Formula  Symmetry  Method  Result
Mg5S4Se  R3m, No. 160  DFT (r2SCAN)  hole mass (harmonic mean over directions) 0.754 m_e
Pt3Zn5  Cmmm, No. 65  DFT (PBEsol)  resistivity at 300 K 9.7 μΩ cm